With DFT (r2SCAN), we obtain for PtNiAl₃ (P3m1) an electronic density of states near the Fermi level (within about 0.4 eV) of 0.216 states/eV per atom.